First-principles data

Formula & Symmetry & Functional & Remark & Theoretical binding energy of the exciton that the optical gap counts [eV] \\
\hline
AlZnSbTe & Pmn21 & the Wannier-Mott model (on r2SCAN's masses and permittivity) & by the Wannier-Mott model & 0.01 \\